First-principles data

[DFT-r2SCAN] Ag2Ta4O11 in R-3c, at 300 K: median mean free path of heat-carrying phonons = 1.6 nm, thermal-conductivity-weighted median phonon group velocity = 2.1 km/s, thermal-conductivity-weighted median phonon lifetime = 0.83 ps
[DFT-r2SCAN] LaTiSbO6 in No. 149, at a temperature of 300 K: median mean free path of heat-carrying phonons = 15 nm, thermal-conductivity-weighted median phonon group velocity = 2.8 km/s, thermal-conductivity-weighted median phonon lifetime = 6.0 ps
[DFT-r2SCAN] orthorhombic FeS2, at a temperature of 300 K: median mean free path of heat-carrying phonons = 59 nm, thermal-conductivity-weighted median phonon group velocity = 4.1 km/s, thermal-conductivity-weighted median phonon lifetime = 15 ps